- Ca2Li2STeF2 in P4mm: LDA formation energy -2.52 eV per atom
- WB2 (tungsten diboride) in R-3m: LDA formation energy -0.40 eV per atom